Relaxed structures from a DFT study of P on As's site at the As core of the 90° Shockley partial in GaAs (F-43m)

They can include metastable forms and reference structures, such as a clean host or a free molecule. Learned potentials proposed many of the starting structures, and made any amorphous part.

The defect in the dipole's cell (As287Ga288P), relaxed in r2SCAN:
576
Lattice="19.6274 -19.6999 0.0151 21.968 19.6999 -0.0305 0 0 16.0337" pbc="T T T"
As 20.43 -16.826 0.011
Ga 22.723 -15.997 0.01
As 15.679 -13.532 0.011
As 22.624 -13.54 0.007
Ga 18.002 -12.71 0.012
As 10.981 -10.25 0.022
As 17.97 -10.25 0.008
Ga 20.291 -9.434 0.006
As 20.326 -6.975 0.006
As 27.201 -6.992 -0.001
Ga 22.643 -6.152 0.002
Ga 29.503 -6.204 0.02
Ga 8.596 -6.114 0.017
Ga 15.706 -6.138 0
As 36.209 -3.796 0.002
As 8.503 -3.658 0.017
As 22.767 -3.692 0
As 29.574 -3.748 0.02
Ga 3.807 -2.865 0.015
Ga 18.194 -2.867 0
As 18.537 -0.423 0
Ga 1.102 0.415 0.022
As 35.443 2.821 0.007
As 21.143 2.871 -0.005
As 14.36 3 -0.01
Ga 23.473 3.709 -0.007
Ga 37.755 3.709 -0.011
Ga 16.641 3.751 -0.001
As 30.602 6.107 0.03
As 16.71 6.187 0.005
As 23.582 6.163 -0.003
Ga 19.003 6.991 -0.002
Ga 25.912 6.978 0.002
Ga 32.939 6.961 0
As 12.133 9.411 -0.013
As 19.022 9.437 0.003
As 25.947 9.438 -0.002
Ga 14.425 10.214 0.031
Ga 21.319 10.265 -0.006
Ga 28.273 10.263 0.01
As 21.278 12.719 -0.009
As 28.246 12.727 -0.006
Ga 16.683 13.464 -0.009
Ga 23.581 13.544 -0.012
As 23.469 15.999 -0.021
Ga 18.834 16.797 -0.012
As 3.444 -0.415 0.078
Ga 7.908 0.397 0.058
Ga 30.586 3.622 0.085
As 14.396 12.657 0.078
Ga 31.892 -3.046 0.26
Ga 13.89 0.618 0.269
As 32.426 -0.641 0.732
Ga 11.645 0.608 1.302
As 34.712 -0.63 1.748
Ga 12.18 -6.048 1.943
As 12.242 -3.566 1.852
As 28.792 -0.475 1.945
Ga 24.33 0.427 1.932
As 10.971 2.93 1.894
Ga 8.707 7.013 1.944
As 16.981 -16.816 2.012
Ga 19.287 -15.985 2.016
As 19.171 -13.533 2.012
As 26.049 -13.504 1.988
Ga 14.472 -12.742 2.017
Ga 21.477 -12.715 2.01
As 14.467 -10.26 2.009
As 21.44 -10.26 2.007
As 28.313 -10.253 1.988
Ga 30.623 -9.499 2.001
Ga 9.818 -9.386 2.03
Ga 16.803 -9.431 2.014
Ga 23.742 -9.434 2.006
As 30.618 -7.067 2.007
As 16.842 -6.963 2.019
As 23.77 -6.982 2.005
As 9.829 -6.894 2.017
Ga 19.18 -6.151 2.012
Ga 26.074 -6.176 2
As 5.022 -3.669 2.027
As 19.309 -3.691 2.016
As 26.168 -3.718 1.997
Ga 35.044 -3.061 2.016
Ga 21.646 -2.857 2.001
Ga 28.47 -2.933 2.01
Ga 14.687 -2.808 1.978
As 21.976 -0.409 1.984
Ga 17.503 0.412 2.031
Ga 39.269 0.431 1.972
As 4.239 2.872 1.999
As 17.717 2.87 2.003
As 24.638 2.874 1.987
Ga 34.154 3.575 2.009
Ga 20.02 3.699 2.003
Ga 27.009 3.672 1.997
Ga 6.494 3.754 1.96
Ga 13.212 3.819 1.968
As 27.089 6.141 2
As 34.101 6.076 1.995
As 13.27 6.238 2.001
As 20.128 6.154 2.002
Ga 29.436 6.947 2.041
Ga 15.573 6.986 2.01
Ga 22.435 6.988 2.002
As 15.58 9.422 2.025
As 22.471 9.446 2.001
As 29.463 9.434 2.014
Ga 17.869 10.241 2.008
Ga 24.786 10.273 2.001
As 17.828 12.687 2.007
As 24.759 12.733 1.996
Ga 20.113 13.522 1.997
Ga 27.078 13.571 2.002
As 20 15.975 1.984
Ga 22.28 16.816 1.981
As 21.954 19.273 1.986
Ga 32.889 -6.232 2.115
Ga 7.344 -2.791 2.064
As 15.213 -0.398 2.059
Ga 4.646 0.423 2.065
As 31.708 2.772 2.136
P 32.855 -3.869 2.225
As 7.03 -0.338 2.202
Ga 31.036 0.397 2.453
As 11.756 -0.36 3.632
Ga 11.193 -2.749 3.913
As 38.07 -0.429 3.914
Ga 27.652 0.404 3.902
Ga 35.689 0.413 3.879
Ga 9.859 3.8 3.923
As 9.847 6.232 3.941
As 20.439 -16.824 4.018
Ga 22.732 -15.995 4.021
As 15.676 -13.542 4.015
As 22.619 -13.545 4.014
Ga 18 -12.718 4.015
Ga 24.911 -12.723 4.007
As 10.982 -10.26 4.027
As 17.972 -10.259 4.013
As 24.867 -10.276 4.007
Ga 27.162 -9.48 3.997
Ga 13.306 -9.385 4.005
Ga 20.292 -9.441 4.011
As 20.33 -6.983 4.01
As 27.159 -7.046 4.004
As 13.325 -6.896 3.983
Ga 29.467 -6.336 4.008
Ga 22.642 -6.154 4.007
Ga 15.683 -6.107 4.021
Ga 8.674 -5.999 4.028
As 29.476 -3.921 3.989
As 36.219 -3.772 4.025
As 22.764 -3.698 4.003
As 15.781 -3.641 4.03
As 8.699 -3.491 4.031
Ga 3.782 -2.877 4.019
Ga 25.078 -2.875 3.998
Ga 18.164 -2.847 4.017
As 3.441 -0.422 4.018
As 25.352 -0.422 3.973
Ga 1.124 0.421 3.995
Ga 14.055 0.396 4.046
Ga 20.875 0.421 4.022
As 28.15 2.829 4.023
As 14.286 2.87 3.956
As 21.156 2.873 4.003
As 35.414 2.856 3.996
As 7.575 2.997 3.989
Ga 16.58 3.684 4.001
Ga 23.487 3.704 3.995
Ga 37.753 3.7 3.978
As 16.68 6.14 4.011
As 23.596 6.166 4
Ga 32.941 6.947 4.009
Ga 12.137 7.017 4.002
Ga 18.98 6.961 4.005
Ga 25.926 6.99 4.002
As 12.128 9.445 4.009
As 19.01 9.413 4.007
As 25.97 9.459 4.001
Ga 14.433 10.206 4.031
Ga 21.307 10.25 4.005
Ga 28.301 10.304 4.01
As 21.269 12.706 4
As 28.306 12.787 4
Ga 16.684 13.48 4.02
Ga 23.57 13.532 3.997
As 23.452 15.987 3.987
Ga 18.836 16.817 3.973
As 18.526 -0.405 4.075
Ga 30.57 3.613 4.131
As 30.597 6.099 4.073
As 14.413 12.639 4.067
Ga 31.703 -3.074 4.181
Ga 8.069 0.608 4.288
As 31.172 -0.659 4.752
Ga 10.309 0.598 5.326
As 28.869 -0.627 5.754
As 34.781 -0.482 5.929
Ga 39.247 0.419 5.928
As 10.941 2.922 5.905
As 16.958 -16.824 6.017
Ga 19.272 -15.996 6.021
As 19.161 -13.541 6.022
As 26.044 -13.505 6.025
Ga 14.509 -12.7 6.019
Ga 21.47 -12.724 6.02
As 21.433 -10.268 6.018
As 28.308 -10.262 6.001
As 14.486 -10.233 6.006
Ga 30.609 -9.484 6.03
Ga 9.818 -9.39 6.031
Ga 16.818 -9.422 6.015
Ga 23.735 -9.445 6.009
As 30.603 -7.054 6.037
As 16.857 -6.963 6.01
As 23.758 -6.994 6.012
As 9.829 -6.9 6.029
Ga 19.19 -6.151 6.013
Ga 26.063 -6.204 6.01
Ga 12.176 -6.05 6.008
As 26.14 -3.757 6.006
As 4.997 -3.699 6.015
As 19.32 -3.696 6.009
As 12.23 -3.563 6.005
Ga 28.442 -3.029 5.978
Ga 21.656 -2.863 6.009
Ga 35.079 -2.948 6.019
Ga 7.305 -2.811 6.014
As 21.991 -0.416 6.017
Ga 24.309 0.439 5.997
As 4.234 2.876 6.014
As 17.696 2.866 6.011
As 24.621 2.884 6.008
Ga 13.231 3.712 5.969
Ga 20.013 3.688 6.004
Ga 26.977 3.699 6
Ga 34.233 3.69 6.037
Ga 6.499 3.754 6.019
As 20.123 6.147 6.009
As 13.256 6.163 5.99
As 27.078 6.16 6.013
As 34.154 6.153 6.011
Ga 8.709 6.999 5.963
Ga 15.552 6.963 6.015
Ga 22.433 6.976 6.004
Ga 29.421 6.974 6.049
As 15.569 9.407 6.032
As 22.468 9.435 6.007
As 29.457 9.451 6.023
Ga 17.865 10.22 6.011
Ga 24.783 10.258 6.005
As 17.836 12.666 6.01
As 24.749 12.717 6
Ga 20.112 13.529 6.001
Ga 27.065 13.548 5.998
As 19.994 15.987 5.984
Ga 22.279 16.825 5.988
As 21.971 19.285 5.965
Ga 32.899 -6.29 6.091
Ga 14.643 -2.779 6.056
As 6.748 -0.401 6.094
Ga 4.468 0.413 6.055
Ga 17.327 0.42 6.071
As 31.907 2.82 6.148
As 32.865 -3.857 6.153
As 14.933 -0.33 6.197
Ga 32.552 0.436 6.449
As 10.198 -0.387 7.636
Ga 10.815 -2.774 7.913
As 25.513 -0.422 7.935
Ga 27.907 0.415 7.892
Ga 35.93 0.392 7.885
Ga 9.873 3.768 7.925
As 20.43 -16.826 8.027
Ga 22.722 -15.998 8.027
As 15.68 -13.53 8.028
As 22.623 -13.54 8.024
Ga 18.003 -12.708 8.028
Ga 24.906 -12.681 8.016
As 10.982 -10.25 8.039
As 17.971 -10.248 8.025
As 24.878 -10.237 8.016
Ga 13.316 -9.413 8.015
Ga 20.291 -9.433 8.022
Ga 27.183 -9.44 8.005
As 20.327 -6.974 8.022
As 27.202 -6.992 8.016
As 13.357 -6.941 7.991
Ga 22.645 -6.152 8.018
Ga 29.505 -6.205 8.034
Ga 8.595 -6.114 8.034
Ga 15.706 -6.138 8.017
As 36.224 -3.796 8.007
As 8.502 -3.658 8.034
As 15.835 -3.682 8.012
As 22.772 -3.692 8.015
As 29.564 -3.747 8.027
Ga 3.805 -2.866 8.031
Ga 18.194 -2.866 8.017
Ga 25.093 -2.864 8.006
As 18.537 -0.422 8.017
As 38.224 -0.437 7.967
Ga 1.102 0.415 8.039
Ga 20.857 0.422 8
As 35.445 2.828 8.021
As 7.629 2.877 7.999
As 21.143 2.872 8.012
As 28.187 2.855 7.981
As 14.359 3 8.006
Ga 23.473 3.709 8.01
Ga 37.757 3.712 8.005
Ga 16.641 3.753 8.015
As 30.603 6.105 8.047
As 9.841 6.202 7.961
As 16.709 6.189 8.02
As 23.582 6.163 8.014
Ga 12.138 6.978 7.992
Ga 19.002 6.991 8.014
Ga 25.912 6.977 8.019
Ga 32.939 6.961 8.017
As 12.132 9.409 8.003
As 19.021 9.438 8.019
As 25.947 9.438 8.016
Ga 14.427 10.205 8.041
Ga 21.318 10.265 8.01
Ga 28.272 10.263 8.028
As 21.277 12.72 8.007
As 28.246 12.727 8.011
Ga 16.685 13.462 8.008
Ga 23.58 13.544 8.005
As 23.467 15.999 7.994
Ga 18.845 16.798 7.997
As 3.443 -0.415 8.095
Ga 7.907 0.397 8.075
Ga 30.588 3.619 8.1
As 14.401 12.644 8.085
Ga 31.871 -3.015 8.221
Ga 13.889 0.618 8.285
As 32.428 -0.627 8.735
Ga 11.645 0.607 9.319
As 34.72 -0.616 9.758
As 12.242 -3.566 9.868
Ga 24.331 0.426 9.947
As 10.97 2.929 9.911
As 16.981 -16.815 10.029
Ga 19.287 -15.985 10.033
As 19.171 -13.533 10.029
As 26.045 -13.508 10.005
Ga 14.473 -12.742 10.034
Ga 21.477 -12.715 10.026
As 14.468 -10.26 10.026
As 21.441 -10.26 10.024
As 28.305 -10.261 10.005
Ga 30.614 -9.512 10.018
Ga 9.818 -9.387 10.047
Ga 16.804 -9.431 10.031
Ga 23.742 -9.434 10.023
As 30.605 -7.084 10.024
As 16.843 -6.963 10.036
As 23.771 -6.982 10.022
As 9.829 -6.895 10.034
Ga 19.181 -6.151 10.028
Ga 26.076 -6.176 10.017
Ga 12.18 -6.048 9.96
As 5.02 -3.669 10.044
As 19.312 -3.691 10.033
As 26.17 -3.719 10.014
Ga 35.102 -3.036 10.026
Ga 21.65 -2.858 10.017
Ga 28.473 -2.933 10.029
Ga 14.687 -2.807 9.995
As 28.793 -0.476 9.964
As 21.977 -0.409 10
Ga 17.502 0.413 10.047
Ga 39.269 0.432 9.99
As 4.237 2.871 10.016
As 17.716 2.871 10.02
As 24.638 2.873 10.003
Ga 34.156 3.575 10.026
Ga 20.019 3.699 10.02
Ga 27.01 3.67 10.013
Ga 6.492 3.751 9.977
Ga 13.212 3.818 9.985
As 27.089 6.139 10.016
As 34.102 6.076 10.013
As 13.27 6.237 10.018
As 20.127 6.155 10.019
Ga 8.703 7.007 9.961
Ga 15.573 6.984 10.026
Ga 22.434 6.988 10.019
As 15.579 9.42 10.041
As 22.47 9.446 10.018
As 29.464 9.433 10.031
Ga 17.869 10.239 10.025
Ga 24.785 10.273 10.018
As 17.829 12.687 10.024
As 24.758 12.733 10.013
Ga 20.113 13.523 10.014
Ga 27.077 13.571 10.018
As 20 15.977 10.002
Ga 22.28 16.816 9.998
As 21.954 19.273 10.003
Ga 32.888 -6.303 10.132
Ga 7.343 -2.792 10.081
As 15.213 -0.397 10.076
Ga 4.645 0.422 10.082
Ga 29.437 6.945 10.058
As 7.029 -0.339 10.219
As 31.709 2.772 10.154
As 32.85 -3.871 10.253
Ga 31.036 0.396 10.468
As 11.757 -0.36 11.649
Ga 11.193 -2.749 11.929
As 38.071 -0.43 11.932
Ga 27.648 0.405 11.918
Ga 35.688 0.415 11.899
Ga 9.858 3.799 11.94
As 20.438 -16.824 12.036
Ga 22.731 -15.996 12.038
As 15.677 -13.542 12.033
As 22.618 -13.545 12.031
Ga 18 -12.718 12.032
Ga 24.91 -12.724 12.024
As 10.982 -10.26 12.044
As 17.973 -10.259 12.03
As 24.865 -10.277 12.024
Ga 27.16 -9.481 12.014
Ga 13.306 -9.385 12.022
Ga 20.292 -9.441 12.028
As 20.33 -6.983 12.027
As 27.159 -7.047 12.022
As 13.326 -6.896 12
Ga 29.467 -6.337 12.028
Ga 22.643 -6.154 12.024
Ga 15.683 -6.107 12.037
Ga 8.673 -5.999 12.044
As 29.462 -3.922 12.018
As 22.767 -3.698 12.02
As 15.781 -3.641 12.046
As 8.699 -3.492 12.048
Ga 3.78 -2.878 12.037
Ga 25.081 -2.876 12.016
Ga 18.165 -2.847 12.033
As 3.44 -0.423 12.035
As 25.35 -0.422 11.989
Ga 1.123 0.42 12.013
Ga 20.875 0.421 12.038
As 28.15 2.828 12.041
As 14.285 2.87 11.973
As 21.156 2.873 12.019
As 35.414 2.858 12.015
As 7.574 2.996 12.006
Ga 16.579 3.685 12.019
Ga 23.487 3.704 12.011
Ga 37.753 3.7 11.996
As 16.679 6.141 12.03
As 9.846 6.23 11.958
As 23.596 6.165 12.016
Ga 32.941 6.946 12.026
Ga 12.136 7.015 12.019
Ga 18.979 6.961 12.023
Ga 25.926 6.989 12.017
As 12.128 9.442 12.026
As 19.009 9.414 12.024
As 25.969 9.459 12.017
Ga 21.306 10.251 12.022
Ga 28.301 10.303 12.027
As 21.268 12.707 12.018
As 28.306 12.787 12.016
Ga 16.685 13.48 12.036
Ga 23.569 13.533 12.014
As 23.449 15.987 12.006
Ga 18.846 16.817 11.999
As 36.231 -3.769 12.05
As 18.526 -0.404 12.091
Ga 14.055 0.396 12.063
As 30.597 6.097 12.09
Ga 14.436 10.193 12.055
As 14.419 12.623 12.095
Ga 30.571 3.61 12.15
Ga 31.669 -3.046 12.266
Ga 8.069 0.607 12.305
As 31.155 -0.641 12.787
Ga 10.309 0.598 13.343
As 28.853 -0.623 13.778
As 34.774 -0.485 13.946
Ga 39.245 0.419 13.947
As 10.941 2.922 13.922
As 16.958 -16.825 14.035
Ga 19.271 -15.997 14.038
As 19.161 -13.541 14.039
As 26.044 -13.506 14.042
Ga 14.509 -12.701 14.037
Ga 21.47 -12.724 14.037
As 21.432 -10.268 14.035
As 28.308 -10.262 14.018
As 14.486 -10.233 14.023
Ga 30.609 -9.485 14.046
Ga 9.818 -9.39 14.047
Ga 16.818 -9.423 14.032
Ga 23.734 -9.445 14.027
As 16.856 -6.963 14.027
As 23.757 -6.995 14.03
As 9.829 -6.9 14.046
Ga 19.19 -6.151 14.03
Ga 26.062 -6.204 14.027
Ga 12.176 -6.05 14.024
As 26.136 -3.757 14.03
As 4.997 -3.699 14.032
As 19.32 -3.696 14.025
As 12.23 -3.563 14.022
Ga 28.437 -3.028 14.007
Ga 21.656 -2.863 14.025
Ga 35.075 -2.949 14.039
Ga 7.305 -2.811 14.031
As 21.99 -0.416 14.033
Ga 24.308 0.439 14.013
As 4.234 2.876 14.03
As 17.696 2.866 14.028
As 24.621 2.884 14.024
Ga 13.231 3.712 13.987
Ga 20.013 3.687 14.02
Ga 26.976 3.7 14.017
Ga 6.499 3.754 14.035
As 20.123 6.147 14.025
As 13.256 6.162 14.008
As 27.077 6.161 14.03
As 34.155 6.152 14.03
Ga 8.709 6.999 13.979
Ga 15.552 6.962 14.036
Ga 22.433 6.976 14.021
As 22.468 9.434 14.023
As 29.457 9.452 14.039
Ga 17.865 10.22 14.029
Ga 24.783 10.258 14.021
As 17.835 12.666 14.028
As 24.749 12.717 14.016
Ga 20.112 13.529 14.021
Ga 27.065 13.548 14.014
As 19.994 15.987 14.012
Ga 22.279 16.825 14.01
As 21.97 19.285 13.983
As 30.603 -7.055 14.056
Ga 32.899 -6.292 14.11
Ga 14.643 -2.78 14.073
As 6.749 -0.401 14.112
Ga 4.468 0.413 14.072
Ga 17.327 0.42 14.087
Ga 34.233 3.688 14.058
Ga 29.421 6.975 14.065
As 15.57 9.406 14.059
As 32.863 -3.86 14.203
As 14.933 -0.33 14.214
As 31.908 2.819 14.171
Ga 32.548 0.434 14.482
As 10.199 -0.387 15.653
Ga 10.815 -2.774 15.929
Ga 27.9 0.419 15.913
Ga 35.924 0.382 15.906
Ga 9.873 3.769 15.942
Ga 24.907 -12.681 16.033
As 24.879 -10.237 16.033
Ga 13.316 -9.413 16.032
Ga 27.183 -9.44 16.022
As 13.356 -6.941 16.007
As 15.834 -3.682 16.028
Ga 25.086 -2.863 16.026
As 25.509 -0.42 15.954
As 38.221 -0.438 15.985
Ga 20.857 0.422 16.017
As 7.63 2.878 16.016
As 28.186 2.859 15.999
As 9.841 6.204 15.978
Ga 12.139 6.979 16.009
